Computed values

According to TASK on r²SCAN geometries, InGaZnO₄ (R3m) containing 3.1×10²¹ cm⁻³ of Ta_Zn defects (25% of Zn sites) (host crystal with unmixed Ga and Zn layers at its undoped r2SCAN lattice constants, regularly spaced neutral dopants on sites with mirror symmetry only, without spin-orbit effects) (remark: not checked against measurements; another form is close in energy, and other methods may prefer it; dopant states pin the Fermi level, so the carrier count is an estimate; the valence band edge is ill-defined) has an energy shift on doping of the lowest component of the split valence band maximum in the majority-spin channel of -1.254 eV, a spectral weight carried by the lowest level split from the top of the valence band, for majority spin of 7 %, a change in energy with doping of the next-to-lowest level split from the top of the valence band, for majority spin of -1.110 eV, a share of the valence-band-edge spectral weight in its second-lowest split component (majority spin) of 9 %, a shift on doping of the third-lowest level into which the valence band edge splits (majority spin) of -0.529 eV and a spectral weight of the third-lowest level into which the valence band edge splits (majority spin) of 33 %. According to TASK on r²SCAN geometries, diamond (Fd-3m) with N_C defects at a concentration of 1.4×10²¹ cm⁻³ (site fraction 0.781%) (periodic doping, neutral charge state, lattice vectors held at pristine r2SCAN values, 3m symmetry at the dopant, SOC off) (remark: not checked against measurements) has an energy of the lowest minority-spin VBM-derived level relative to the undoped VBM of -0.046 eV, a spectral weight of the lowest VBM-derived level (minority spin) of 66 %, a doping-induced valence-band-edge shift ΔEv for the second-lowest split component (minority spin) of 0.092 eV and a minority-spin spectral weight of the second-lowest level of the split valence band edge of 31 %. At the r2SCAN level, Si3Ge (P-4m2) with N on 4.17% of the Si sites (1.5×10²¹ cm⁻³) (ordered alloy, periodic array of neutral dopants, site beside 4 Si, at the undoped r2SCAN lattice, site symmetry m, no spin-orbit coupling) (remark: not checked against measurements; another form is close in energy, and other methods may prefer it) shows an energy of the lowest minority-spin VBM-derived level relative to the undoped VBM of -0.126 eV, a spectral weight of the lowest VBM-derived level (minority spin) of 57 %, a doping-induced valence-band-edge shift ΔEv for the second-lowest split component (minority spin) of -0.017 eV and a minority-spin spectral weight of the second-lowest level of the split valence band edge of 21 %. According to LAK on r²SCAN geometries, Si₃Ge (P-4m2) doped with indium to 1.9×10²⁰ cm⁻³ (1.56% of the germanium sites) (ordered alloy, neutral dopants in a periodic supercell, undoped r2SCAN lattice parameters, without SOC) (remark: not checked against measurements) has a shift of the lowest VBM sublevel (doped − undoped) of -0.184 eV, a weight of the lowest split VBM level in the spectral function of 20 %, a valence band edge shift due to doping (second split component from the bottom) of 0.087 eV and a spectral weight of the second-lowest VBM-derived level of 78 %. According to TASK on r²SCAN geometries, cubic SiC (3C, F-43m) with 3.12% of the carbon atoms replaced by indium (1.5×10²¹ cm⁻³) (neutral dopants arranged periodically, fixed undoped r2SCAN cell, without spin-orbit interaction) (remark: not checked against measurements) has an energy shift on doping of the lowest component of the split valence band maximum in the majority-spin channel of -0.302 eV, a spectral weight carried by the lowest level split from the top of the valence band, for majority spin of 79 %, a change in energy with doping of the next-to-lowest level split from the top of the valence band, for majority spin of 1.676 eV and a share of the valence-band-edge spectral weight in its second-lowest split component (majority spin) of 16 %. At the r²SCAN on r²SCAN+rVV10 geometries level, 2H-MoSe₂ (space group P63/mmc) doped with 2.0×10²¹ cm⁻³ nitrogen occupying 6.25% of the selenium sites (layered bulk, neutral dopants in a periodic supercell, undoped r2SCAN+rVV10 lattice parameters, without SOC) (remark: not checked against measurements; its carriers are neither clearly free nor bound; the valence band edge is ill-defined) shows a shift of the lowest VBM sublevel (doped − undoped) of -0.366 eV, a weight of the lowest split VBM level in the spectral function of 56 %, a valence band edge shift due to doping (second split component from the bottom) of 1.043 eV and a spectral weight of the second-lowest VBM-derived level of 32 %. At the LAK on r²SCAN geometries level, Sb-doped 3C-SiC (F-43m, 4.5×10²⁰ cm⁻³, 0.926% of C sites substituted) (neutral dopants arranged periodically, fixed undoped r2SCAN cell, without spin-orbit interaction) (remark: not checked against measurements) shows a shift of the lowest VBM sublevel (doped − undoped) of -0.147 eV, a weight of the lowest split VBM level in the spectral function of 46 %, a valence band edge shift due to doping (second split component from the bottom) of 0.175 eV and a spectral weight of the second-lowest VBM-derived level of 50 %. At the TASK on r²SCAN geometries level, heavily silicon-doped SnO₂ (P42/mnm) with 3.12% tin-site substitution (8.6×10²⁰ cm⁻³) (neutral dopants arranged periodically, fixed undoped r2SCAN cell, without spin-orbit interaction) (remark: not checked against measurements) shows a shift of the lowest VBM sublevel (doped − undoped) of -0.185 eV, a weight of the lowest split VBM level in the spectral function of 18 %, a valence band edge shift due to doping (second split component from the bottom) of 0.135 eV and a spectral weight of the second-lowest VBM-derived level of 80 %. According to LAK on r²SCAN geometries, GaN (P63mc) with Cd on 1.39% of the Ga sites (6.1×10²⁰ cm⁻³) (periodic array of neutral dopants, at the undoped r2SCAN lattice, no spin-orbit coupling) (remark: not checked against measurements; its carriers are neither clearly free nor bound; the valence band edge is ill-defined) has an energy of the lowest minority-spin VBM-derived level relative to the undoped VBM of -0.128 eV, a spectral weight of the lowest VBM-derived level (minority spin) of 35 %, a doping-induced valence-band-edge shift ΔEv for the second-lowest split component (minority spin) of 0.152 eV and a minority-spin spectral weight of the second-lowest level of the split valence band edge of 60 %. At the HSE06 on r²SCAN geometries level, cubic SiC (3C, F-43m) with 3.7% of the carbon atoms replaced by bismuth (1.8×10²¹ cm⁻³) (neutral dopants arranged periodically, fixed undoped r2SCAN cell, without spin-orbit interaction) (remark: not checked against measurements; the valence band edge is ill-defined) shows a shift of the lowest VBM sublevel (doped − undoped) of -0.326 eV, a weight of the lowest split VBM level in the spectral function of 67 %, a valence band edge shift due to doping (second split component from the bottom) of 1.063 eV and a spectral weight of the second-lowest VBM-derived level of 27 %. At the r2SCAN level, tungsten-doped In₂O₃ (Ia-3) with [W_In] = 1.9×10²¹ cm⁻³ (6.25% of that sublattice) (periodically repeated neutral dopants, site with 6 O neighbors and point symmetry 2, r2SCAN lattice constants of the pristine host, no SOC) (remark: not checked against measurements; another form is close in energy, and other methods may prefer it) shows an energy shift on doping of the lowest component of the split valence band maximum in the majority-spin channel of -0.187 eV, a spectral weight carried by the lowest level split from the top of the valence band, for majority spin of 41 %, a change in energy with doping of the next-to-lowest level split from the top of the valence band, for majority spin of -0.091 eV and a share of the valence-band-edge spectral weight in its second-lowest split component (majority spin) of 43 %. According to TASK on r²SCAN+rVV10 geometries, 2H-WSe2 (P63/mmc) with N on 6.25% of the Se sites (2.0×10²¹ cm⁻³) (bulk layered crystal, periodic array of neutral dopants, at the undoped r2SCAN+rVV10 lattice, no spin-orbit coupling) (remark: not checked against measurements; its carriers are neither clearly free nor bound; the valence band edge is ill-defined) has a shift of the lowest VBM sublevel (doped − undoped) of -0.391 eV, a weight of the lowest split VBM level in the spectral function of 52 %, a valence band edge shift due to doping (second split component from the bottom) of 1.136 eV and a spectral weight of the second-lowest VBM-derived level of 36 %. According to TASK on r²SCAN geometries, GaN (hexagonal, P63mc) with 6.25% Zn occupancy on the Ga site (2.7×10²¹ cm⁻³) (neutral dopants arranged periodically, fixed undoped r2SCAN cell, without spin-orbit interaction) (remark: not checked against measurements) has an energy of the lowest minority-spin VBM-derived level relative to the undoped VBM of -0.257 eV, a spectral weight of the lowest VBM-derived level (minority spin) of 31 %, a doping-induced valence-band-edge shift ΔEv for the second-lowest split component (minority spin) of 0.377 eV and a minority-spin spectral weight of the second-lowest level of the split valence band edge of 66 %. According to TASK on r²SCAN geometries, Ge-substituted ZnO (P63mc, Zn-site dopant fraction 1.39%, dopant density 5.9×10²⁰ cm⁻³) (neutral dopants arranged periodically, fixed undoped r2SCAN cell, without spin-orbit interaction) (remark: not checked against measurements) has a shift of the lowest VBM sublevel (doped − undoped) of -0.299 eV, a weight of the lowest split VBM level in the spectral function of 15 %, a valence band edge shift due to doping (second split component from the bottom) of 0.036 eV and a spectral weight of the second-lowest VBM-derived level of 79 %. At the r2SCAN level, In2O3 (Ia-3) with Zr on 6.25% of the In sites (1.9×10²¹ cm⁻³) (periodic array of neutral dopants, site beside 6 O, at the undoped r2SCAN lattice, site symmetry 2, no spin-orbit coupling) (remark: not checked against measurements; another form is close in energy, and other methods may prefer it) shows a shift of the lowest VBM sublevel (doped − undoped) of -0.157 eV, a weight of the lowest split VBM level in the spectral function of 36 %, a valence band edge shift due to doping (second split component from the bottom) of -0.067 eV and a spectral weight of the second-lowest VBM-derived level of 53 %. At the r2SCAN level, 4H-SiC (P63mc) at a substitutional Al doping level of 3.8×10²⁰/cm³ (0.781% of Si lattice sites) (ordered neutral h-site dopants, 4 C neighbors, undoped-host lattice (r2SCAN), site sym. 3m, w/o SOC) (remark: not checked against measurements; another form is close in energy, and other methods may prefer it) shows a shift of the lowest VBM sublevel (doped − undoped) of -0.155 eV, a weight of the lowest split VBM level in the spectral function of 15 %, a valence band edge shift due to doping (second split component from the bottom) of 0.058 eV and a spectral weight of the second-lowest VBM-derived level of 83 %. According to HSE06 on r²SCAN geometries, InGaZnO₄ (R3m) containing 3.1×10²¹ cm⁻³ of F_O defects (6.25% of O sites) (crystal with Ga and Zn in separate layers, periodic array of neutral dopants, site beside 1 Ga and 3 Zn, at the undoped r2SCAN lattice, site symmetry 3m, no spin-orbit coupling) (remark: not checked against measurements; another form is close in energy, and other methods may prefer it) has a shift of the lowest VBM sublevel (doped − undoped) of -0.897 eV, a weight of the lowest split VBM level in the spectral function of 15 %, a valence band edge shift due to doping (second split component from the bottom) of -0.270 eV and a spectral weight of the second-lowest VBM-derived level of 58 %. According to TASK on r²SCAN geometries, Hf-substituted ZnO (P63mc, Zn-site dopant fraction 1.39%, dopant density 5.9×10²⁰ cm⁻³) (neutral dopants arranged periodically, fixed undoped r2SCAN cell, without spin-orbit interaction) (remark: not checked against measurements) has a shift of the lowest VBM sublevel (doped − undoped) of -0.304 eV, a weight of the lowest split VBM level in the spectral function of 17 %, a valence band edge shift due to doping (second split component from the bottom) of 0.061 eV and a spectral weight of the second-lowest VBM-derived level of 75 %. According to HSE06 on r²SCAN geometries, Si₃Ge (space group P-4m2) with 12.5% of the Ge atoms replaced by In (1.5×10²¹ cm⁻³) (ordered alloy, neutral dopants in a periodic supercell, undoped r2SCAN lattice parameters, without SOC) (remark: not checked against measurements) has a shift of the lowest VBM sublevel (doped − undoped) of -0.879 eV, a weight of the lowest split VBM level in the spectral function of 12 %, a valence band edge shift due to doping (second split component from the bottom) of 0.301 eV and a spectral weight of the second-lowest VBM-derived level of 86 %. At the HSE06 on r²SCAN geometries level, cubic SiC (3C, F-43m) with 6.25% of the carbon atoms replaced by arsenic (3.0×10²¹ cm⁻³) (neutral dopants arranged periodically, fixed undoped r2SCAN cell, without spin-orbit interaction) (remark: not checked against measurements) shows a shift of the lowest VBM sublevel (doped − undoped) of -0.968 eV, a weight of the lowest split VBM level in the spectral function of 14 %, a valence band edge shift due to doping (second split component from the bottom) of 0.150 eV and a spectral weight of the second-lowest VBM-derived level of 83 %. According to TASK on r²SCAN geometries, aluminum-doped In₂O₃ (Ia-3) with [Al_In] = 1.9×10²¹ cm⁻³ (6.25% of that sublattice) (periodically repeated neutral dopants, site with 6 O neighbors and point symmetry -3, r2SCAN lattice constants of the pristine host, no SOC) (remark: not checked against measurements; another form is close in energy, and other methods may prefer it) has a shift of the lowest VBM sublevel (doped − undoped) of -0.270 eV, a weight of the lowest split VBM level in the spectral function of 7 %, a valence band edge shift due to doping (second split component from the bottom) of -0.056 eV, a spectral weight of the second-lowest VBM-derived level of 9 %, a shift on doping of the third-lowest level into which the valence band edge splits of 0.083 eV and a spectral weight of the third-lowest level into which the valence band edge splits of 73 %. According to HSE06 on r²SCAN geometries, silicon-doped In₂O₃ (Ia-3) with [Si_In] = 1.9×10²¹ cm⁻³ (6.25% of that sublattice) (periodically repeated neutral dopants, site with 6 O neighbors and point symmetry -3, r2SCAN lattice constants of the pristine host, no SOC) (remark: not checked against measurements; another form is close in energy, and other methods may prefer it) has a shift of the lowest VBM sublevel (doped − undoped) of -0.292 eV, a weight of the lowest split VBM level in the spectral function of 10 %, a valence band edge shift due to doping (second split component from the bottom) of -0.094 eV, a spectral weight of the second-lowest VBM-derived level of 12 %, a shift on doping of the third-lowest level into which the valence band edge splits of 0.060 eV and a spectral weight of the third-lowest level into which the valence band edge splits of 31 %. At the HSE06 on r²SCAN geometries level, B-substituted 4H-SiC (P63mc, 6.25% of C atoms replaced, dopant density 3.0×10²¹ cm⁻³) (neutral dopants periodically arranged on quasi-cubic sites (4 Si neighbors, symmetry 3m), undoped lattice constants from r2SCAN, SOC omitted) (remark: not checked against measurements; another form is close in energy, and other methods may prefer it; its carriers are neither clearly free nor bound; the valence band edge is ill-defined) shows an energy of the lowest minority-spin VBM-derived level relative to the undoped VBM of -0.203 eV, a spectral weight of the lowest VBM-derived level (minority spin) of 56 %, a doping-induced valence-band-edge shift ΔEv for the second-lowest split component (minority spin) of 1.334 eV and a minority-spin spectral weight of the second-lowest level of the split valence band edge of 38 %. At the HSE06 on r²SCAN geometries level, In-substituted 4H-SiC (P63mc, 2.08% of C atoms replaced, dopant density 1.0×10²¹ cm⁻³) (ordered neutral h-site dopants, 4 Si neighbors, undoped-host lattice (r2SCAN), site sym. 3m, w/o SOC) (remark: not checked against measurements; another form is close in energy, and other methods may prefer it) shows an energy shift on doping of the lowest component of the split valence band maximum in the majority-spin channel of -0.192 eV, a spectral weight carried by the lowest level split from the top of the valence band, for majority spin of 78 %, a change in energy with doping of the next-to-lowest level split from the top of the valence band, for majority spin of 1.296 eV and a share of the valence-band-edge spectral weight in its second-lowest split component (majority spin) of 15 %.